Simulation summary

* rearranged configuration of F- and NH-bearing amorphous Si3N4, one impact of a neutral 25 eV H atom, incident at 0° to the surface normal, trajectory 1.77 Å from H (height 0.7 Å above the top) and 1.30 Å from a top-level N, 0 K slab, snapshot at peak projectile force: r²SCAN molecular dynamics (remark: one trajectory, not a mean; a learned potential made the glass) force on the projectile 60.8 eV/Å, distance from the projectile to the nearest Si atom 0.82 Å, depth of the projectile (below the host's highest atom, negative above it) 0.79 Å